Crystal  Symmetry  Case  Functional  Remark  Result
EuLaPd2Sb2  P-3m1  -  HSE06  -  density of states within about 0.2 eV of the Fermi energy 0.273 states/eV per atom; DOS spin polarization near EF 9.09 %; polycrystalline shear modulus in the Voigt-Reuss-Hill approximation 29.50 GPa; Young's modulus (Voigt–Reuss–Hill average) 77.48 GPa; c11 138.2 GPa; c12 89.40 GPa
trigonal HfSnS3Te  P3m1, no. 156  -  r²SCAN  -  density of states within about 0.2 eV of the Fermi energy 0.228 states/eV per atom
hexagonal Pt5Al  P-62m, no. 189  using the Pt5In cell parameters  r2SCAN+D3(BJ)  -  density of states within about 0.2 eV of the Fermi energy 0.977 states/eV per atom
tetragonal GdCuMnGe2  I-4m2, no. 119  (100) in-plane biaxial strain of -3.6%  r2SCAN+SOC  -  density of states within about 0.2 eV of the Fermi energy 0.413 states/eV per atom; maximum spin magnetic moment on a single atom 6.850 μ_B; highest atom-resolved orbital moment mL in absolute value 0.008 μ_B
cubic HfTiMn4  F-43m, no. 216  -  mBEEF  doubtful  density of states within about 0.2 eV of the Fermi energy 0.777 states/eV per atom; DOS spin polarization near EF 30.19 %; maximum spin magnetic moment on a single atom 1.307 μ_B
tetragonal GdSnN  P4/nmm, no. 129  -  r²SCAN  -  density of states within about 0.2 eV of the Fermi energy 0.464 states/eV per atom; DOS spin polarization near EF 28.19 %; maximum spin magnetic moment on a single atom 6.877 μ_B
cubic SrCu5  F-43m, no. 216  -  r²SCAN  -  density of states within about 0.2 eV of the Fermi energy 0.563 states/eV per atom
Ti2Au2CuZnAl2  P-4m2  on the lattice of Sc2Au2CuZnAl2  LDA  -  density of states within about 0.2 eV of the Fermi energy 0.757 states/eV per atom
rhombohedral YPdAu4  R3m, no. 160  -  r2SCAN-L  -  density of states within about 0.2 eV of the Fermi energy 0.493 states/eV per atom
hexagonal HfZr2  P6/mmm, no. 191  ε_biax = -1.5% in the (0001) plane, all other strains zero  r²SCAN  -  density of states within about 0.2 eV of the Fermi energy 0.673 states/eV per atom; Fermi velocity averaged over the Fermi surface 4.112 10⁵ m/s; E_strained − E_unstrained 8.429 meV per atom; half-trace of the in-plane stress tensor (compression negative) -4.098 GPa
orthorhombic Cd5Cu  Pmmm, no. 47  -  r2SCAN+D4+SOC  -  density of states within about 0.2 eV of the Fermi energy 0.273 states/eV per atom
orthorhombic CaRh2C2  Fddd, no. 70  -  HSE06  -  density of states within about 0.2 eV of the Fermi energy 0.357 states/eV per atom
trigonal TaHfS3Se  P3m1, no. 156  -  LDA  -  density of states within about 0.2 eV of the Fermi energy 0.413 states/eV per atom
orthorhombic VW2C2N  Amm2, no. 38  -  LAK  -  density of states within about 0.2 eV of the Fermi energy 0.092 states/eV per atom
tetragonal CaY2InS  P4/mmm, no. 123  using the CaLa2InS cell parameters  HSE06  -  density of states within about 0.2 eV of the Fermi energy 0.495 states/eV per atom
orthorhombic HfZrCoNi  Amm2, no. 38  -  r2SCAN-L  -  density of states within about 0.2 eV of the Fermi energy 0.826 states/eV per atom; Fermi velocity averaged over the Fermi surface 2.892 10⁵ m/s